{"formula": "adsorbed N₂ on bare Rh(111)", "case": "associative (non-dissociative) adsorption at 1.01 nm⁻²", "xc": "RPBE", "shortest interfacial N-Rh bond, adsorbate N to substrate Rh [Å]": 1.94}